Computed values

## Zn2Fe3Ge in R-3m
PET-OMat-S (machine-learned potential) results
volume: 13.5 Å³/atom